First-principles data

According to r²SCAN+rVV10, atomic N adsorbed on bare diamond(100), with symmetric dimers (2×1) (surface concentration 0.99E14 cm-2) has a deformation energy of the surface of 0.16 eV, an interaction energy of the deformed adsorbate and surface of -4.06 eV, a nonlocal dispersion term of the adsorption energy of -0.10 eV, a zero-point energy change on adsorption of 0.10 eV and a highest harmonic wavenumber of the adsorbate of 1214 cm-1.

According to r2SCAN meta-GGA, Zn migration by the vacancy mechanism in Ni2Si (Pnma) (on Ni's site, paired with a vacancy of Ni, axes b < a < c) has a Bader charge of Zn (in the lowest state) of 0.36 e, a magnetic moment of Zn (in the lowest state) of 0 μB, a relaxation volume (in the lowest state) of -1.2 Å³, a shortest Zn-Si distance (in the lowest state) of 2.47 Å and a shortest Zn-Ni distance (in the lowest state) of 2.47 Å.

At the RPBE//r²SCAN+rVV10 level, the reaction NH3(g) + Cl* → NH2* + HCl(g) (exchange with a surface group; the molecule's H atom bonds to the surface group's Cl atom, and the rest of the molecule stays on the surface) at a surface Al atom on otherwise clean AlN(11-20) (a neighbouring N bears H, 1.07 nm² cell) (remark: not checked against measurements; a lower path may exist; no saddle was found) shows an activation barrier (from the adsorbed state) of 2.20 eV.

At the rev-vdW-DF2 level, the reaction CH3OH* → CH3O* + H* on Ru(0001) precovered with 2.9 tmm per nm² (1.02 nm² cell, tmm: trimethylenemethane) (remark: this method missed its lab check on clean surfaces' barriers) shows an activation barrier from the adsorbed reactant of 0.82 eV, a reverse activation barrier from the separately adsorbed products of 1.33 eV and an energy of the transition state relative to the gas-phase reactant of 0.56 eV.

According to rev-vdW-DF2//r²SCAN+rVV10, the reaction C2H5* + H* → C2H6(g) (recombinative desorption) at two bonded surface atoms (Ga-C2H5 and P-H) on (110)-oriented GaP surface, otherwise free of adsorbates (slab area 1.25 nm² per cell) (remark: not checked against measurements) has a reaction energy (to the separated products) of 0.11 eV, a reaction energy (to the adsorbed products, before desorption) of -0.15 eV and a desorption energy of the gaseous product of 0.26 eV.

At the r²SCAN+rVV10 level, rock salt-type AlN:Li,P (16.7% Li, 16.7% P, relative to all cations) (relaxed lattice parameters and positions (zero stress), one Al$_{32}$Li$_{8}$P$_{8}$N$_{48}$ SQS, no configurational averaging) shows a mean Bader charge of Al of 2.54 e, a mean Bader charge of P of 3.35 e, a mean Bader charge of Li of 0.88 e and a mean Bader charge of N of -2.40 e.

According to HSE06//r²SCAN+rVV10, the reaction HF(g) → HF(surface, split or whole) on rearranged bare (0001)-oriented beta-Si$_{3}$N$_{4}$ surface that has adsorbed 4.7 × 10¹⁴ HF molecules/cm² (1.50 nm^2 surface supercell) (remark: not checked against measurements; a rebuilt layer, which a real surface needn't reach; its edge-sharing tetrahedra may be unusually reactive) has a mean reaction energy (from zero up to this coverage) of -3.87 eV and a mean reaction energy (from 2.7 per nm² up to this coverage) of -3.70 eV.

According to RPBE on rescaled r²SCAN geometries, an unsupported 1.1-nm-thick nanosheet with (100) faces, made of CoSi (P2$_{1}$3) (thickness: 20 atomic layers, both terminations: Co/Si, cut 0.87 Å above the next Co/Si layer, top-face adsorbate: N (ordered, 5.2 atoms/nm²), T: 300 K, current: in-plane <100> axis of lower conductance) (remark: not checked against measurements; functionals differ widely on its moments) has a ballistic conductance per width of 2.96 G₀/nm, a ballistic conductance per cross-sectional area of 0.206 ×10¹⁵ S/m², a ratio to the bulk's ballistic conductance per area of 2.73, a ratio to the bulk's conductivity (at the same constant relaxation time) of 2.22, a share of the ballistic conductance in the majority spin channel of 55 % and a ratio to the clean film's ballistic conductance (along the same crystal direction) of 0.708.

At the r²SCAN+rVV10 level, the reaction Si-Si + HCl → Si-Cl + H-Si of one molecule with one Si-Si bond in amorphous Si:H at 10 at.% H concentration (cell composition H$_{12}$Si$_{108}$) (one Si–Si bond (2.29 Å) chosen for a low-lying TS, with 4 Si around the attacked atom and 4 Si around the leaving atom, whose other bonds lie at 62°, 111° and 138° to it) (remark: barely checked against measurements; a learned potential made the glass; probably about 0.2 eV too low, to judge by coupled cluster on molecules; the attacked bond doesn't fully break) shows an activation barrier (from the molecule's lowest state beside the bond) of 0.11 eV.

At the HSE06 hybrid DFT level, nickel at the magnesium position (Ni$_{Mg}$) in MgO (Fm$\bar{3}$m) (ground-state configuration in each charge state) (remark: the supercell may bias an open shell's anisotropy; not checked against measurements) shows a change in formation energy at a hydrostatic volume change of -1.5% (charge 0) of -8 meV, a change in formation energy at a hydrostatic volume change of +1.5% (charge 0) of 9 meV, a change in formation energy at -2% biaxial strain in the (001) plane in the most favourable orientation (charge 0) of -14 meV, a change in formation energy at +2% biaxial strain in the (001) plane in the most favourable orientation (charge 0) of 17 meV, a change in formation energy at -1% strain under uniaxial stress along [110] in the most favourable orientation (charge 0) of -4 meV and a change in formation energy at +1% strain under uniaxial stress along [110] in the most favourable orientation (charge 0) of 4 meV.

According to r2SCAN meta-GGA, copper at the indium position (Cu$_{In}$) in ordered In$_{0.25}$Al$_{0.75}$As (P$\bar{4}$3m) (ordered alloy) (remark: this charge state isn't settled) has a distance from the Cu atom to its nearest neighbour, As (charge +1) of 2.42 Å, a displacement of the Cu atom from the lattice site (charge +1) of 0.01 Å, a distance from the Cu atom to its nearest neighbour, As (charge 0) of 2.38 Å and a displacement of the Cu atom from the lattice site (charge 0) of 0.08 Å.

At the HSE06 ΔSCF on r²SCAN geometries level, a Ga atom (neighbours O at 1.85, 1.88 and 1.92 Å; H at 1.59 Å; nearest metal Ga at 3.16 Å; 1.59 Å from the defect) at an O vacancy holding one H (charge +1; as H on metal; the missing O was bonded to 2 Ga and 1 Zn; nearest metals Ga at 1.6 Å, Zn at 2.4 Å, Ga at 2.4 Å, Ga at 3.1 Å and Ga at 3.1 Å) in amorphous Ga-Zn-O with Ga:Zn = 2:1 (remark: not checked against measurements; a learned potential made the glass; without the cell's charged background, about 0.2 eV higher per unit of positive charge) shows a core-level Ga 2p binding-energy shift (relative to its element's mean in the defect-free film) of 0.57 eV.

According to DD-PBE0 on HSE06 geometries, Zn on Sn's site in rutile SnO2 (P42/mnm) (charge +2, spin 2, about C2v symmetry, nucleus: Sn with 6 O at 2.04 to 2.07 Å, 4.71 Å from the atom with the most spin, mean of 2 alike) (remark: a lower, rearranged state exists) has a net spin on the atom (in its Voronoi cell) of -0.001 electrons.

According to LAK on r²SCAN geometries, a Zn atom (bonded to 4 O at 1.90 to 2.02 Å) in amorphous Ga-Zn oxide (Ga:Zn = 1:2) (defect-free, quenched sample 6) (remark: such values missed their lab check; a learned potential made the glass) has a quadrupole coupling C_Q of ⁶⁷Zn of 30.9 MHz.

According to PBEsol on HSE06 geometries, Ga on Al's site next to a vacancy of O in α-Al2O3 (R-3c) (charge +1, spin 1/2, about C1 symmetry) (remark: this charge is never the stable one) has a net spin on all the Al atoms of 0.31 electrons, a net spin on all the Ga atoms of 0.30 electrons and a net spin on all the O atoms of 0.39 electrons.

At the rev-vdW-DF2 level, H-doped W(100) (one substitutional dopant, site 1.5 Å below the surface) (H off-centre in the vacancy, vacancy formation energy included) (remark: metastable, as a structure with a displaced host atom lies over 1 eV lower) shows a height of H above the clean surface's top atoms of -2.15 Å, a displacement of H from the lattice site of 0.83 Å, a distance from H to the nearest W of 1.85 Å, a Bader charge of H of -0.30 e and a largest displacement of a host atom of 1.08 Å.

At the harmonic transition-state theory on RPBE//rev-vdW-DF2 level, the SiI$_{2}$N(CH$_{3}$)$_{2}$* → SiIN(CH$_{3}$)$_{2}$* + I* elementary reaction on Si-terminated ZrSi$_{2}$ ((021) facet, axes c < a < b) (remark: no saddle was found on the path) shows a log10 of the backward rate constant in s⁻¹ (300 °C, per site at unit coverages) of 1.1.

At the rev-vdW-DF2 level, the elementary step HCHO* → HCO* + H* on CH$_{2}$CHCH$_{2}$-covered Rh(111) with 3.0 preadsorbed CH$_{2}$CHCH$_{2}$ per nm² (cell cross-section 1.01 nm^2) shows a C-H distance in the transition state (breaking bond) of 1.42 Å, a magnitude of the transition state's imaginary frequency (rigid slab) of 490 cm-1, a net Bader charge on the adsorbate in the transition state of -0.48 e and a zero-point correction to the forward barrier of -0.14 eV.

At the r2SCAN meta-GGA level, a Zn atom (bonded to 4 O; 3.98 Å from the defect) at an O vacancy (charge 0; the missing O was bonded to 4 Zn; nearest metals Zn at 1.6 Å, Zn at 1.9 Å, Zn at 1.9 Å, Zn at 3.0 Å and In at 3.6 Å) in amorphous InGaZnO_x (In/Ga/Zn molar ratio 1/1/4) (remark: not checked against measurements; a learned potential made the glass; with the core hole its sign may differ) shows an initial-state Zn 1s binding-energy shift (relative to its element's mean in the defect-free film) of 0.12 eV and an initial-state Zn 1s binding-energy shift (relative to the same atom without the defect) of 0.07 eV.

At the rev-vdW-DF2 level, the band of the symmetric C-H stretch of CH3 bonded to N (4 modes per cell) at the reacting site after the step Hf-O-H* + SiH(NMe2)3 → Hf-O-SiH(NMe2)2* + HNMe2 (earlier: HfCl4 binds at O-H and loses Cl as HCl, then H2O replaces the grafted group's Cl with OH, releasing HCl (three times)) on alpha-cristobalite SiO$_{2}$ (101) surface carrying 4.9 × 10¹⁴ single silanols/cm² (supercell cross-section 1.6 nm²) (remark: the product may have lower forms) shows a mean length of the stretching bonds of 1.107 Å.

According to ωB97M-V/SMD//B3LYP-D4, the aqueous cleavage of the Si-Si bond of Si(OH)2-Si on an edge of a ten-atom cage cut from silicon and capped with H, as on a (100) face (a cluster model of silicon) by HF2⁻ with NH4⁺ (3 further explicit waters, etchant at 1 mol/L, its parts already together, associative path) (remark: this method missed its lab check) has a Gibbs energy of the product complex relative to the separated reactants (25 °C) of -81.3 kJ/mol.

According to r2SCAN meta-GGA, the Cu-O pair (Cu on Ni's site and O off-centre on a vacant Ni site) in NiAl (Pm-3m) (CsCl type structure, 108-site supercell, 4.39 Å apart, on lattice sites 4.96 Å apart, sharing 1 host neighbour, O beside 4 Al and 1 Ni) has a change in the relaxation volume on pairing of 0.1 Å³, a largest displacement of a host atom of 0.29 Å, a Bader charge of Cu of -1.39 e, a shortest Cu-Al distance of 2.49 Å, a displacement of Cu off the lattice site of 0.03 Å and a Bader charge of O of -1.72 e.

According to r²SCAN+rVV10, Ta on Sb's site in orthorhombic Sb2Se3 (Pnma) (on the 4c site with 5 Se neighbours at a mean 2.84 Å) (remark: the spin is unsure) has a unpaired electrons (charge +2) of 0.0, a unpaired electrons (charge +1) of 1, a unpaired electrons (charge 0) of 0.0 and a unpaired electrons (charge -2) of 0.0.

At the r²SCAN+rVV10 with HSE06 band edges level, strontium at the germanium position (Sr$_{Ge}$) in ordered GeSe$_{0.25}$S$_{0.75}$ (P$\bar{1}$) (chemically ordered alloy, 2i site, 3 S neighbors, mean bond length 2.44 Å) shows an only stable charge of 0.00 e.

At the G0W0@ωB97X-D3(BJ)//ωB97X-D3(BJ) level, gaseous [InBr3]2 (name: indium tribromide dimer) shows a binding energy of occupied level 1 (counted from the highest, with levels of like energy grouped) of 11.0 eV.

According to r²SCAN+rVV10, an O vacancy near the interface of SiO$_{2}$ deposited on the polar faces of Al$_{0.25}$Ga$_{0.75}$N (5.9 Å into the amorphous SiO2 from interface 1, the metal face, (0001), of Al0.25Ga0.75N against SiO2, total charge 0, reaction: among the atoms of Si-Si + H2, a step that breaks H-H and forms Si-H and Si-H) (remark: one path at one site in one model; may include a change elsewhere in the stack; not checked against measurements) has an energy of the final state relative to the neutral site alone and H2 in the gas of -2.73 eV.

According to optB88-vdW//rev-vdW-DF2, cyclo[CH(O)CHCHCHCHCH]_ad + O_ad → cyclo[CCHCHCH(O)CHCH]_ad + OH_ad on the (100) surface of Ir (remark: the same calculation in rev-vdW-DF2 missed its lab check; the barrier may be too low, as DFT didn't follow the whole path; a lower minimum lies just before the saddle) has an activation barrier from the separately adsorbed reactants of 1.32 eV.

At the DD-RSH-CAM level, Ba on Hf's site in HfSiO4 (I41/amd) (remark: this charge state isn't settled) shows a distance from the Ba atom to its nearest neighbour, O (charge -2) of 2.38 Å and a displacement of the Ba atom from the lattice site (charge -2) of 0.01 Å.

At the PBEsol on r²SCAN geometries level, an added Ti atom in a-Al$_{3}$O$_{3}$N (charge state +3, E$_{F}$ at midgap, averaged over the lowest-energy site of each cell) (remark: not checked against measurements; a learned potential made the glass; the glass settled further in some cells) shows a solution energy (against bulk Ti) of -0.17 eV and a solution energy (against a free Ti atom) of -5.99 eV.

At the r²SCAN ΔSCF on r²SCAN+rVV10 geometries level, a surface O atom (bonded to Zn, and to Si of the adsorbate; accepting 2 H bonds from O; 0.1 Å above the adsorbate-free surface's top heavy atom) beside the adsorbed product of the step O-H* + SiH2(NEt2)2 → O-SiH2(NEt2)* + HNEt2 on hydroxylated wurtzite ZnO(10-10), with 3.0 terminal OH, 3.0 bridging OH and 3.0 H2O per nm² (coverage 0.75 per nm²) (remark: its lab check passed, but had no case like this; the product may have lower forms) shows a core-level O 1s binding energy (from the vacuum level of the adsorbate-free surface, calibrated to one measured line) of 535.25 eV, a core-level O 1s binding-energy shift (relative to the substrate's own line) of 0.30 eV, an initial-state part of the O 1s shift (relative to the substrate's own line) of -0.50 eV and a final-state (screening) part of the O 1s shift (relative to the substrate's own line) of 0.80 eV.

At the r²SCAN+rVV10 level, the reaction Si-O + H2S → Si-SH + H-O of one molecule with one Si-O bond in amorphous SiO$_{2}$ containing one OH for every six silicon atoms (simulated as Si$_{36}$O$_{75}$H$_{6}$) (breaking one 1.61 Å bond, chosen for its low saddle-point energy, between an attacked Si with 4 O ligands and a leaving O linking 2 Si at an angle of 140°) (remark: the glass is a bond-switching model) shows a zero-point correction to the energy of the molecule beside the bond before it reacts (relative to the free gas and the empty glass) of 0.04 eV and a zero-point correction to the reaction energy (from the free gas and the empty glass) of 0.13 eV.

According to r²SCAN+rVV10, t-ZrO$_{2}$:Al (P42/nmc) with 12.5% Al on the cation sublattice and 3.12% charge-compensating V_O on the O sublattice (polar-phase (001) in-plane lattice, ε$_{∥}$ = +2%, this phase in its lowest-energy epitaxial orientation, single quasirandom Zr$_{28}$Al$_{4}$O$_{62}$ supercell) (remark: not checked against measurements; the tetragonal cell is distorted, and is tetragonal only on average) has a shortest edge of the pseudocubic cell of 5.024 Å, a middle edge of the pseudocubic cell of 5.115 Å and a longest edge of the pseudocubic cell of 5.382 Å.